* Mg$_{2}$PdAl$_{6}$ (space group P-3m1): r²SCAN unscreened plasma frequency 5.66 eV, rms band velocity at the Fermi level 8.21 ×10⁵ m/s, resistivity–mean free path product (ρλ) 13.2 ×10⁻¹⁶ Ω m², ħω_p,min 5.11 eV, Drude plasma energy (maximum over directions) 5.91 eV, product of bulk resistivity and mean free path (ρ$_{0λ}$) along the optimal axis 12.4 ×10⁻¹⁶ Ω m²
* Ca$_{2}$PtAu (space group Fm-3m): r²SCAN unscreened plasma frequency 5.85 eV, rms band velocity at the Fermi level 7.29 ×10⁵ m/s, resistivity–mean free path product (ρλ) 11.8 ×10⁻¹⁶ Ω m²